## ScPtSb(110)/Si₃Ge(112) [diamond structure (110)] stack
r2SCAN+rVV10 with HSE06 band edges results
VBO (ScPtSb relative to Si₃Ge): 0.480 eV
CBO (ScPtSb relative to Si₃Ge): 0.432 eV

## Ima2 Ba2In2O5(100) on Pnnm RuSb2(010)
r2SCAN+rVV10 with HSE06 band edges results
VBO (Ba₂In₂O₅ relative to RuSb₂): -1.74 eV
CBO (Ba₂In₂O₅ relative to RuSb₂): -0.0860 eV

## Nd₂O₂S(0001)/CuInS₂(101) stack
r2SCAN+rVV10 with HSE06 band edges results
remark: 4f levels left out
VBO (Nd₂O₂S relative to CuInS₂): -0.977 eV
CBO (Nd₂O₂S relative to CuInS₂): 1.73 eV

## I41/amd TiO2(112) on Pm-3m PbTiO3(100)
r2SCAN+rVV10 with HSE06 band edges results
VBO (TiO₂ relative to PbTiO₃): -1.01 eV
CBO (TiO₂ relative to PbTiO₃): -0.120 eV

## KErS₂(10-14)/SrTiO₃(110) stack
r2SCAN+rVV10 with HSE06 band edges results
remark: 4f levels left out
VBO (KErS₂ relative to SrTiO₃): 2.00 eV
CBO (KErS₂ relative to SrTiO₃): 1.86 eV

## Rb₂S(110)/SrTiO₃(110) stack
r2SCAN+rVV10 with HSE06 band edges results
VBO (Rb₂S relative to SrTiO₃): 0.907 eV
CBO (Rb₂S relative to SrTiO₃): 0.531 eV

## RbNdS₂(10-14)/LiAlGe(110) stack
r2SCAN+rVV10 with HSE06 band edges results
remark: 4f levels left out
VBO (RbNdS₂ relative to LiAlGe): -2.64 eV
CBO (RbNdS₂ relative to LiAlGe): 0.108 eV

## Ca₄Sb₂O(001)/WS₂(0001) stack
r2SCAN+rVV10 with HSE06 band edges results
VBO (Ca₄Sb₂O relative to WS₂): 1.34 eV
CBO (Ca₄Sb₂O relative to WS₂): 1.20 eV

## hexagonal CuAlO₂(10-10)/NaBr(100) stack
r2SCAN+rVV10 with HSE06 band edges results
VBO (CuAlO₂ relative to NaBr): 1.46 eV
CBO (CuAlO₂ relative to NaBr): -0.378 eV

## Na₃OCl(100)/SnO₂(100) stack, coincidence cell 3
r2SCAN+rVV10 with HSE06 band edges results
VBO (Na₃OCl relative to SnO₂): 1.57 eV
CBO (Na₃OCl relative to SnO₂): 2.37 eV

## hexagonal BN(0001)/AgInTe₂(001) stack
r2SCAN+rVV10 with HSE06 band edges results
VBO (BN relative to AgInTe₂): -1.19 eV
CBO (BN relative to AgInTe₂): 3.53 eV

## BiOF(001)/cubic CdS(100) stack
r2SCAN+rVV10 with HSE06 band edges results
VBO (BiOF relative to CdS): -1.77 eV
CBO (BiOF relative to CdS): 0.320 eV

## Li₂Te(110)/CuGaSe₂(110) stack
r2SCAN+rVV10 with HSE06 band edges results
VBO (Li₂Te relative to CuGaSe₂): -0.415 eV
CBO (Li₂Te relative to CuGaSe₂): 1.14 eV

## ScAl₃C₃(0001)/Si(111) stack
r2SCAN+rVV10 with HSE06 band edges results
VBO (ScAl₃C₃ relative to Si): 0.622 eV
CBO (ScAl₃C₃ relative to Si): 0.236 eV

## LaGaO₃(100)/ZnSe(110) stack
r2SCAN+rVV10 with HSE06 band edges results
VBO (LaGaO₃ relative to ZnSe): -2.82 eV
CBO (LaGaO₃ relative to ZnSe): 0.340 eV

## CaMg₂Sb₂(0001)/BaSnO₃(110) stack
r2SCAN+rVV10 with HSE06 band edges results
VBO (CaMg₂Sb₂ relative to BaSnO₃): 2.63 eV
CBO (CaMg₂Sb₂ relative to BaSnO₃): 1.22 eV

## LaYO₃(100)/Cs₂TeCl₆(110) stack
r2SCAN+rVV10 with HSE06 band edges results
VBO (LaYO₃ relative to Cs₂TeCl₆): 0.0117 eV
CBO (LaYO₃ relative to Cs₂TeCl₆): 3.18 eV

## HfS₃(001)/NiWO₄(120) stack
r2SCAN+rVV10 with HSE06 band edges results
VBO (HfS₃ relative to NiWO₄): 0.943 eV
CBO (HfS₃ relative to NiWO₄): -1.01 eV

## AlPO₄(0001)/hexagonal MoS₂(0001) stack
r2SCAN+rVV10 with HSE06 band edges results
VBO (AlPO₄ relative to MoS₂): -2.57 eV
CBO (AlPO₄ relative to MoS₂): 3.82 eV

## AlSb(100)/LiBr(100) stack
r2SCAN+rVV10 with HSE06 band edges results
VBO (AlSb relative to LiBr): 3.59 eV
CBO (AlSb relative to LiBr): -0.987 eV

## Mg₂Si(110)/Rb₂PtS₂(011) stack
r2SCAN+rVV10 with HSE06 band edges results
VBO (Mg₂Si relative to Rb₂PtS₂): 1.79 eV
CBO (Mg₂Si relative to Rb₂PtS₂): -0.0792 eV

## Pmc21 InGaN2(100) [wurtzite (11-20)] on R-3m Ba3Nb2O8(0001)
r2SCAN+rVV10 with HSE06 band edges results
VBO (InGaN₂ relative to Ba₃Nb₂O₈): 2.76 eV
CBO (InGaN₂ relative to Ba₃Nb₂O₈): -1.83 eV

## Zr₃GeO₈(101)/NiSi₃P₄(101) stack, coincidence cell 3
r2SCAN+rVV10 with HSE06 band edges results
VBO (Zr₃GeO₈ relative to NiSi₃P₄): -3.56 eV
CBO (Zr₃GeO₈ relative to NiSi₃P₄): 1.24 eV

## ZnSiO₃(110)/CuGaSe₂(101) stack
r2SCAN+rVV10 with HSE06 band edges results
VBO (ZnSiO₃ relative to CuGaSe₂): -3.14 eV
CBO (ZnSiO₃ relative to CuGaSe₂): 1.05 eV